crystal & space group & functional & isotropic shear modulus μ (Hill approximation) [GPa] & Hill-averaged Young's modulus [GPa] & ν$_{VRH}$ & longitudinal wave speed c$_L$ in a polycrystal [km s⁻¹] & shear sound speed (polycrystalline) [km s⁻¹] & Debye characteristic temperature from elastic data [K] \\
\hline
silver scandium tin sulfide (AgScSnS$_4$) & Imma, no. 74 & PET-OMAD-S (machine-learned potential) & 23.88 & 64.44 & 0.349 & 4.843 & 2.332 & 280.3 \\